DFT results

DFT-r2SCAN predicts that V_Ga^× (site 3 of 5) in monoclinic AlAs2Ga5N4 (Cm) (relative to the pure elements, supercell of 36 atoms) has an energy of formation of 3.21 eV.